DFT results

* InSc2N3 in Immm: PET-MAD-S 1.6 (machine-learned potential) atomic volume 11.8 Å³/atom
* Ta2NbCN2 in Amm2: LDA density of electronic states g(E) within roughly 0.2 eV on either side of the Fermi level 0.229 states/eV per atom
* In3As2Sb in P3m1, (11-20) surface, 6.6 Å film: MS2 ionization energy 4.92 eV
* WMoN in I4_1md, (110) facet, 7.5 Å thick: PBEsol work function 4.34 eV
* ordered In0.5Al0.5P in P-4m2: optB86b-vdW (remark: doubtful: it includes the strain energy of another functional's geometry) E_form -0.41 eV/atom
* SbVC2 in R3m, sheet, 1 layer: LDA theoretical minimum direct band gap 1.432 eV
* Sb2SSeTe in R3m: PBE+D3(BJ) atomic volume 26.9 Å³/atom
* TiIrO4 in P-42_1m: LAK density of electronic states g(E) within roughly 0.4 eV on either side of the Fermi level 0.345 states/eV per atom
* MnNi3Al2 in P4/mmm, gallium on the nickel site (Ga_Ni) (next to 8 Al), 1 of 12 replaced: SevenNet-0 (machine-learned potential) ΔE_sub 1.53 eV
* Li2AgCd in F-43m, (110) surface, 9.1 Å film: PBE theoretical band gap Eg 0.00 eV
* SnGe3Se2Te2 in Cm, (010) surface, 6.2 Å film: PBEsol surface energy per unit area 0.42 J m⁻²
* Sr2TiNbO6 in Fm-3m, neutral strontium monovacancy (V_Sr), 30-atom host supercell, chemical potentials taken from the elemental phases: optB88-vdW (remark: doubtful: it includes the strain energy of another functional's geometry) ΔEf 4.16 eV
* YTaO4 in P2_1, (100) facet, 15.3 Å thick: PBEsol surface energy per unit area 1.23 J m⁻²
* Ag3AuAs4O12 in C2: PBE+D4 (remark: doubtful) direction-averaged hole mass mh (harmonic mean) 5.079 mₑ
* Cd2ZnS2Se in Cm: PET-MAD-S 1.6 (machine-learned potential) E_form -0.85 eV/atom
* IrCo3Si4 in R3: GFN1-xTB (tight binding) elastic modulus C44 67.43 GPa, Poisson's ratio (Hill) 0.337